a 3-layer stack of WS2 in AbA BcB CaC stacking, sites lettered from the bottom, anions in capitals, doped by two symmetric gates, carriers at 300 K, atoms held fixed
functional: DFT (LDA)
remark: not checked against measurements
fraction of holes in layer 1 from the bottom at p = 0.3×10¹³ cm⁻²: 0.15
fraction of holes in layer 2 from the bottom at p = 0.3×10¹³ cm⁻²: 0.57
fraction of holes in layer 3 from the bottom at p = 0.3×10¹³ cm⁻²: 0.28
share of the conduction electrons in layer 1 from the bottom at n2D = 0.3×10¹³ cm⁻²: 0.42
share of the conduction electrons in layer 2 from the bottom at n2D = 0.3×10¹³ cm⁻²: 0.43
share of the conduction electrons in layer 3 from the bottom at n2D = 0.3×10¹³ cm⁻²: 0.15

3L-MoS2 in the AbA/BcB/CaC configuration, bottom-up stacking notation, uppercase anions, clamped-ion calculation with symmetric dual-gate doping and 300 K carriers
functional: rev-vdW-DF2 with spin-orbit coupling
remark: not checked against measurements
fraction of holes in layer 1 from the bottom at p = 0.3×10¹³ cm⁻²: 0.15
fraction of holes in layer 2 from the bottom at p = 0.3×10¹³ cm⁻²: 0.57
fraction of holes in layer 3 from the bottom at p = 0.3×10¹³ cm⁻²: 0.28
share of the conduction electrons in layer 1 from the bottom at n2D = 0.3×10¹³ cm⁻²: 0.42
share of the conduction electrons in layer 2 from the bottom at n2D = 0.3×10¹³ cm⁻²: 0.43
share of the conduction electrons in layer 3 from the bottom at n2D = 0.3×10¹³ cm⁻²: 0.15